Calculated properties

[DFT-r2SCAN] tetragonal SrCaF4 [I41/amd, tetragonal] (remark: without LO-TO splitting): top zone-centre optical mode = 376 cm⁻¹
[r2SCAN+SOC] hexagonal LaRh3Ga2 [P6/mmm, hexagonal]: V/N = 17.5 Å3/atom
[DFT-r2SCAN] orthorhombic La2Al3Ge [Pmm2, orthorhombic]: orientationally averaged unscreened plasma frequency = 3.180 eV, bulk resistivity × MFP, directional mean = 25.19 10⁻¹⁶ Ω m²
[PBEsol+SOC] cubic Rb2TaMnF6 [Fm-3m, cubic] (remark: doubtful: a reported test of magnetic order or of stability may not show what is said of it): total magnetic moment per atom = 0.21 Bohr magnetons per atom
[DFT (LDA)] trigonal Ba3Se2Te [P-3m1, trigonal]: stiffness matrix element C13 = 31.19 GPa, stiffness matrix element C33 = 59.56 GPa, stiffness matrix element C44 = 33.65 GPa, Poisson's ratio (Voigt–Reuss–Hill average) = 0.265, polycrystalline longitudinal sound velocity = 3.650 km s⁻¹, transverse wave speed cT in a polycrystalline solid = 2.064 km s⁻¹
[DFT (LDA)] orthorhombic TaPt [Cmcm, orthorhombic], (010) biaxial strain, ε = -1.5%: density of states within about 0.2 eV of the Fermi energy = 0.875 states/eV per atom, average electron speed at the Fermi level = 3.704 10⁵ m/s
[DFT-HSE06] Sc3Rb2CuO6 [C2/m]: theoretical energy band gap = 4.21 eV
[DFT-PBEsol] Fr2NaGaCl3F3 [Fmm2]: me* = 0.45 m₀
[SG4] tetragonal Sc2AuIn [P4/mmm, tetragonal]: incompressibility = 92 GPa
[DFT-PBEsol] orthorhombic TaW4N5 [Amm2, orthorhombic]: electrical resistivity at 300 K = 35.4 uOhm cm
[SCAN+rVV10] orthorhombic K4SiGeAs4 [I222, orthorhombic]: theoretical energy band gap = 1.09 eV
[DFT-r2SCAN] trigonal MgCd3S4 [P3m1, trigonal]: lowest q = 0 optical phonon frequency ν_opt (minus sign if imaginary) = 35.75 cm⁻¹, mean electronic dielectric constant ε∞ = 4.931, isotropically averaged refractive index n(λ → ∞) = 2.220
[DFT-r2SCAN] PbGe2Br6 [C2/m]: me* = 0.98 m₀
[DFT-PBEsol] rhombohedral Pt3Cd [R-3m, rhombohedral]: density of states within about 0.4 eV of the Fermi energy = 0.819 states/eV per atom, largest normal-mode wavenumber at the simulation cell's Brillouin-zone center = 194.1 cm⁻¹
[PET-MAD-S 1.6 (machine-learned potential)] TiWCAs [P63mc]: incompressibility = 201 GPa
[DFT (LDA)] rhombohedral Ga2Al3N5 [R3m, rhombohedral]: me* = 0.25 m₀
[HSE06+D3(BJ)] rhombohedral HfSn2O6 [R-3, rhombohedral], under 2 GPa pressure: V/N = 12.7 Å3/atom
[r2SCAN-L] tetragonal BaAg2As2 [I4/mmm, tetragonal]: density of states within about 0.2 eV of the Fermi energy = 0.372 states/eV per atom
[revTPSS] monoclinic Ag2B2STe2Se [C2, monoclinic]: mh* (harmonic average over directions) = 0.414 m₀
[DFT-r2SCAN] gamma'-MoC, under 12 GPa pressure (remark: without LO-TO splitting): top zone-centre optical mode = 734 cm⁻¹
[DFT-HSE06] cubic BeO [Pm-3n, cubic], under 10 GPa pressure: theoretical direct band gap = 7.205 eV [observed: BeO (P63mc) at ambient pressure: band gap = 10.5 eV (300 K, average over anisotropy)]
[HSEsol] tetragonal MoIr2Cu [P4/mmm, tetragonal]: theoretical energy band gap = 0.00 eV
[HSEsol] monoclinic AuSnIn2 [Pm, monoclinic] (remark: doubtful: it relaxed to a cell whose proportions differ from the given one's by over 8%): theoretical energy band gap = 0.00 eV
[PET-OMat-S (machine-learned potential)] tetragonal ZrWFe2 [P4/mmm, tetragonal]: formation energy = 0.01 eV per atom